ordered HfSnSe₂.₅S₁.₅ (space group Cm) / r2SCAN+D3(BJ) / average distance from S to its 3 nearest neighbors 2.568 Å / average distance from Se to its 3 nearest neighbors 2.680 Å
Na2CdS2 (space group P3m1) / GGA-PBEsol / average electron effective mass 0.15 mₑ
Zr6AuGa (space group Pm-3) / TM / D(E) averaged from about 0.2 eV below to about 0.2 eV above E_F 0.920 states/eV per atom
Sr₂NiCuSb₂ (strontium nickel copper antimonide) (space group P6̄m2), +1.2% (0001) biaxial strain / GGA-PBEsol / frequency of the lowest Γ-point optical mode (negative values denote imaginary frequencies) 62.80 cm-1
Hg4ZnS5 (space group I-4m2), +1% uniaxial strain along [100], other dimensions held / GGA-PBEsol (remark: without LO-TO splitting) / highest Γ-point phonon frequency 277 cm-1
ordered Cs₀.₅Rb₀.₅LaO₂ (space group P6̄m2), +3% (0001) biaxial strain / r²SCAN / lattice constant a 3.864 Å / cell parameter along the c axis 13.19 Å / calculated density 5.453 g cm⁻³ / average distance from each atom to its closest neighbor 2.655 Å / shortest bond length from Rb to its first coordination sphere 3.042 Å / maximum first-shell bond length around rubidium 3.042 Å
La₂ScAlO₆ (lanthanum scandium aluminum oxide) (space group R3̄) / EV93 (remark: doubtful) / direction-averaged hole mass m_h (harmonic mean) 1.095 mₑ
Rb₂TeO₂F₄ (space group I4/m) / r2SCAN+D3(BJ) / volume per atom 18.4 Å^3/atom
CdAl4As4Se (space group R3m) / r2SCAN+D3(BJ) / direction-averaged hole mass m_h (harmonic mean) 0.305 mₑ
Co-Cu-Ga compound CoCuGa₂ (space group I4̄m2) / HSE (remark: without LO-TO splitting) / highest Γ-point phonon frequency 234 cm-1
RuPdSi₂ (ruthenium palladium silicide) (space group Fm3̄m) / GGA-PBEsol / ρ_0λ averaged over transport directions 6.589 10⁻¹⁶ Ω m²
Ir-Sn compound IrSn₂ (space group I4/mcm), lattice fixed to that of CoSn₂ / HSEsol+SOC / D(E) averaged from about 0.2 eV below to about 0.2 eV above E_F 0.203 states/eV per atom